{"formula": "HfZrO4", "sg": "Cmmm", "case": "Ga on Zr's site", "xc": "DD-RSH-CAM", "remark": "this charge state isn't settled", "nearest-neighbour Ga–O distance, charge state +3 [Å]": 1.79, "displacement of Ga from the lattice site in charge state +3 [Å]": 1.34, "nearest-neighbour Ga–O distance, charge state -1 [Å]": 2.04, "displacement of Ga from the lattice site in charge state -1 [Å]": 0.01, "nearest-neighbour Ga–O distance, charge state -3 [Å]": 2.30, "displacement of Ga from the lattice site in charge state -3 [Å]": 0.00}
{"formula": "cubic ceric oxide", "case": "gallium substitutional on cerium", "xc": "HSE06", "nearest-neighbour Ga–O distance, charge state +3 [Å]": 1.90, "displacement of Ga from the lattice site in charge state +3 [Å]": 0.94, "nearest-neighbour Ga–O distance, charge state +2 [Å]": 1.91, "displacement of Ga from the lattice site in charge state +2 [Å]": 0.86, "nearest-neighbour Ga–O distance, charge state +1 [Å]": 1.94, "displacement of Ga from the lattice site in charge state +1 [Å]": 0.71}
{"formula": "B-Ta2O5", "sg": "C2/c", "case": "Ga on Ta's site", "xc": "r2SCAN", "nearest-neighbour Ga–O distance, charge state 0 [Å]": 1.85, "displacement of Ga from the lattice site in charge state 0 [Å]": 0.22, "nearest-neighbour Ga–O distance, charge state -1 [Å]": 1.92, "displacement of Ga from the lattice site in charge state -1 [Å]": 0.15, "nearest-neighbour Ga–O distance, charge state -2 [Å]": 1.90, "displacement of Ga from the lattice site in charge state -2 [Å]": 0.08}
{"formula": "YAG (yttrium aluminium garnet)", "case": "gallium substitutional on aluminum, at the 24d position, 4 × O at ⟨d⟩ = 1.77 Å", "xc": "DD-RSH-CAM", "remark": "this charge state isn't settled", "nearest-neighbour Ga–O distance, charge state +2 [Å]": 1.74, "displacement of Ga from the lattice site in charge state +2 [Å]": 0.76, "nearest-neighbour Ga–O distance, charge state +1 [Å]": 1.83, "displacement of Ga from the lattice site in charge state +1 [Å]": 0.01, "nearest-neighbour Ga–O distance, charge state 0 [Å]": 1.83, "displacement of Ga from the lattice site in charge state 0 [Å]": 0.00}
{"formula": "bixbyite yttrium sesquioxide", "case": "gallium substitutional on yttrium, substitutional site 8a, coordination number 6 with O ligands, mean bond length at the site 2.28 Å", "xc": "r2SCAN", "remark": "this charge state isn't settled", "nearest-neighbour Ga–O distance, charge state +3 [Å]": 1.86, "displacement of Ga from the lattice site in charge state +3 [Å]": 0.52, "nearest-neighbour Ga–O distance, charge state +1 [Å]": 2.00, "displacement of Ga from the lattice site in charge state +1 [Å]": 0.16, "nearest-neighbour Ga–O distance, charge state 0 [Å]": 2.10, "displacement of Ga from the lattice site in charge state 0 [Å]": 0.01}
{"formula": "rhombohedral yttrium oxide fluoride", "sg": "R-3m, No. 166", "case": "gallium substitutional on yttrium", "xc": "r2SCAN", "remark": "this charge state isn't settled", "nearest-neighbour Ga–O distance, charge state +3 [Å]": 1.84, "displacement of Ga from the lattice site in charge state +3 [Å]": 0.67, "nearest-neighbour Ga–O distance, charge state +2 [Å]": 1.88, "displacement of Ga from the lattice site in charge state +2 [Å]": 0.53, "nearest-neighbour Ga–O distance, charge state +1 [Å]": 1.86, "displacement of Ga from the lattice site in charge state +1 [Å]": 0.42}